DFT results

tetragonal RuPt₂CuAl₈ (P422, #89), neutral Ru antisite on the Pt site (next to 8 Al and 2 Cu), 24-site supercell, all Δμ = 0 relative to the elemental phases by DFT-PBEsol => formation energy 0.87 eV
(101̄0)-oriented hexagonal CaIrSn surface (P6̄2m, #189), 18.6 Å thick layer by DFT-PBEsol => work function 3.00 eV
FeCoPt (I4mm) by DFT-HSE06 => density of states within about 0.2 eV of the Fermi level 0.349 states/eV per atom, spin polarisation near the Fermi level -39.87 %, largest spin moment on one atom 3.368 μB
YIr2O6, (11-20) film, about 10 Å thick (on the ordered crystal's own axes) by DFT (LDA) (remark: not the ground state) => net magnetic moment 0.00 μB/atom
hexagonal Ta₄SnC₂As (P6̄m2, #187), neutral interstitial Ta, 32-atom host supercell by optB88-vdW => density of states within about 0.4 eV of the Fermi level 0.363 states/eV per atom
monoclinic Ta₇Mo (P2/m, #10) by DFT-r2SCAN => density of states within about 0.4 eV of the Fermi level 1.142 states/eV per atom
rhombohedral Bi₂Se₂Te (R3m, #160), nanosheet, 1L nanosheet by G0W0+BSE => binding energy of the lowest direct exciton 0.270 eV, energy of the lowest bright exciton 1.492 eV
tetragonal MgCdGe₂P₄ (I4̄, #82), Zn atom occupying a Cd lattice site, 1/5 substitution by DFT-r2SCAN => lattice constant a 5.721 Å, lattice constant c 10.74 Å, mean distance from the doped site to its 4 nearest neighbours 2.415 Å, change in volume per atom -1.136 %
Y3Sb2S (P-3m1), (11-20) surface, 12.5 Å film by MVS => density of states within about 0.2 eV of the Fermi level 0.325 states/eV per atom
Zn3HgS4 (P63mc) by DFT-r2SCAN => hole mass (harmonic mean over directions) 0.413 m_e, energy of mixing from ZnS and HgS in the P63mc structure 11.63 meV/atom
Pb3SnS3Se (R3m) by HISS+SOC => calculated band gap 0.26 eV
cubic Mn₂ZnGa (Fm3̄m, #225) by DFT-HSE06 => net magnetic moment 1.95 μB/atom